Computed values

| formula | system | functional | remark | thermodynamic threshold energy at 0 K [eV] |
|---|---|---|---|---|
| gas-phase ion-pair formation e⁻ + Mo(MeCp)(CO)2 → Mo(CO)2⁺ + MeCp⁻ + e⁻ | - | r2SCAN-D4//ωB97X-D3(BJ) | not checked against measurements | 9.98 |
| gas-phase dissociative ionization e⁻ + Co(acac) → Co⁺ + acac + 2 e⁻ | acac: acetylacetonato | CCSD(T)//ωB97X-D3(BJ) | not checked against measurements | 11.49 |
| ion-pair production in the gas phase (e + S(O)H2 → S(O)H⁺ + H⁻ + e) | - | CCSD(T)//ωB97X-D3(BJ) | not checked against measurements | 11.59 |
| the gas-phase dissociative electron attachment e⁻ + WCl5(OiPr) → WCl5 + OiPr⁻ | - | ωB97M-V//ωB97X-D3(BJ) | not checked against measurements | 1.01 |
| the gas-phase dissociative electron attachment e⁻ + HfCp(OH)3 → Hf(OH)3⁻ + Cp | - | ωB97M-V//ωB97X-D3(BJ) | not checked against measurements | 3.74 |
| gas-phase electron-impact dissociative ionization e + SeH(SH) → Se(SH)⁺ + H + 2e | - | B2GP-PLYP-D3(BJ)//ωB97X-D3(BJ) | not checked against measurements; a ground state's spin is unsure | 11.78 |
| Cl⁺ fragment ion production via e⁻ + CrCl2 → CrCl + Cl⁺ + 2e⁻ in the gas phase | - | ωB97M-V//ωB97X-D3(BJ) | not checked against measurements | 16.79 |
| gas-phase negative ion formation via e⁻ + CrO2Br → CrO2⁻ + Br | - | r2SCAN-D4//ωB97X-D3(BJ) | not checked against measurements | 0.98 |
| gas-phase dissociative electron attachment e⁻ + GaMePh → GaMe + Ph⁻ | - | B2GP-PLYP-D3(BJ)//ωB97X-D3(BJ) | not checked against measurements | 0.91 |
| gas-phase dissociative ionization e⁻ + MnMe(CO)4 → Mn(CO)4 + CH3⁺ + 2 e⁻ | - | r2SCAN-D4//ωB97X-D3(BJ) | not checked against measurements; a ground state's spin is unsure | 12.21 |
| gas-phase electron-impact dissociative ionization e + COCl2 → ClCO⁺ + Cl + 2e | - | ωB97M-V//ωB97X-D3(BJ) | not checked against measurements | 11.59 |
| the gas-phase dissociative ionization e⁻ + BH2(OH2) → BH(OH2)⁺ + H + 2 e⁻ | - | B2GP-PLYP-D3(BJ)//ωB97X-D3(BJ) | not checked against measurements; the neutral has a lower form | 10.26 |
| electron-impact dissociative attachment of SnH3 gas forming SnH2 and H⁻ | - | CCSD(T)//ωB97X-D3(BJ) | not checked against measurements | 1.29 |
| the gas-phase dissociative ionization e⁻ + WO2(OiPr)2 → WO(OiPr)2⁺ + O + 2 e⁻ | - | r2SCAN-D4//ωB97X-D3(BJ) | not checked against measurements | 13.99 |
| gas-phase dissociative ionization e⁻ + (CH2SiCl2)2 → C2H3Cl4Si2 (SMILES Cl[Si]1(Cl)[CH][Si](Cl)(Cl)C1) + H⁺ + 2 e⁻ | parent molecule: 1,1,3,3-tetrachloro-1,3-disilacyclobutane | B2GP-PLYP-D3(BJ)//ωB97X-D3(BJ) | not checked against measurements | 17.73 |
| the gas-phase dissociative electron attachment e⁻ + GeH2(tBu) → GeH2 + tBu⁻ | - | PBE0-D3(BJ)//ωB97X-D3(BJ) | not checked against measurements | 2.03 |